K₂CdCr₂O₈·2H₂O (space group P1̄)
functional: DFT-r2SCAN
elastic constant (C44): 17.3 GPa
elastic constant (C55): 11.2 GPa
elastic constant (C66): 23.3 GPa
elastic constant (C14): 8.7 GPa
elastic constant (C15): 0.4 GPa
elastic constant (C16): -4.8 GPa

SrRhIr intermetallic (space group Imma)
functional: DFT-r2SCAN
nearest neighbours (Ir–Ir): 2.64 Å
nearest neighbours (Rh–Ir): 2.73 Å
nearest neighbours (Sr–Rh): 3.14 Å

TiPtCuIn (space group F-43m)
functional: DFT-r2SCAN
states at the Fermi level: 0.40 per eV per atom

magnesium niobium sulfide MgNb₃S₆ (space group P6₃22)
functional: DFT-r2SCAN
remark: metallic, and in good metals electrons carry most of the heat
electronic thermal conductivity by Wiedemann Franz at 300 K: 9.2 W/(m K)
bulk over shear modulus: 1.51
longitudinal sound speed: 5.71 km/s
transverse sound speed: 3.39 km/s
mean sound speed: 3.75 km/s
Debye temperature: 419 K
minimum lattice thermal conductivity: 0.98 W/(m K)

Cl₆I₂Mn₃Na₂ (space group R3̄m)
functional: r²SCAN+U+rVV10
distance to the next valence band of its spin: 0.00 eV

silver lead zinc chloride AgPbZnCl₅ (space group C2/c)
functional: r²SCAN+rVV10
field gradient Vzz (Ag): 9.56 ×10²¹ V/m²
field gradient's asymmetry (Ag): 0.99
field gradient Vzz (Pb): 13.1 ×10²¹ V/m²
field gradient's asymmetry (Pb): 0.64
field gradient Vzz (Zn): 1.94 ×10²¹ V/m²
field gradient's asymmetry (Zn): 0.01

lanthanum copper silicide La₈CuSi₂ (space group C2/m)
functional: DFT-r2SCAN
mean Bader charge (La): 0.69 e
mean Bader charge (Cu): -1.68 e
mean Bader charge (Si): -1.93 e

Cu3Au4Zn2 (space group C2/m)
functional: DFT-r2SCAN
reflectance (450 nm): 49 %
reflectance (550 nm): 70 %
reflectance (633 nm): 88 %
reflectance (650 nm): 89 %

CrB-type NbB (space group Cmcm)
functional: DFT-r2SCAN
width of hyperbolic range: 0.00 eV
mean interband ε2 from 800 to 2500 nm: 34

O₅S₂Tb₂Ti₂ (space group I4/mmm)
functional: DFT-r2SCAN
shear modulus: 68.0 GPa
Young's modulus: 176 GPa
Poisson ratio: 0.30
density: 5.65 g/cm³
hydrostatic bulk modulus: 143 GPa
universal anisotropy index: 0.65

potassium beryllium tin fluoride K₂BeSnF₆ (space group P1)
functional: DFT-r2SCAN
electron density of states mass: 2.5 m_e
effective density of conduction states at 300 K: 9.6e+19 per cm³
distance to the next conduction band: 0.78 eV
hole mass: 4.1 m_e
hole density of states mass: 5.4 m_e
effective density of valence states at 300 K: 3.2e+20 per cm³

sodium protactinium neptunium telluride Na₃PaNp₂Te₆ (space group C2/m)
functional: r²SCAN+rVV10
site moments (Pa): 1.42 μB
site moments (Np): 3.92 μB

In₃Ga₄Sn₄ intermetallic (space group Amm2)
functional: DFT-r2SCAN
states at Fermi level with spin-orbit coupling: 0.44 per eV per atom

FMn₃O₅ (space group C2/m)
functional: r²SCAN+U
resistivity times mean free path along worst axis: 99.9 ×10⁻¹⁶ Ω m²
spin polarisation of current: 100 %

CeRhTe (space group F-43m)
functional: DFT-r2SCAN
mean Bader basin volume (Ce): 21.2 Å³
mean Bader basin volume (Rh): 21.2 Å³
mean Bader basin volume (Te): 31.7 Å³

Y4HfP5 (space group I4/mmm)
functional: DFT-r2SCAN
shear modulus: 71.2 GPa
Young's modulus: 172 GPa
Poisson ratio: 0.21
density: 5.27 g/cm³
hydrostatic bulk modulus: 99.8 GPa
universal anisotropy index: 0.44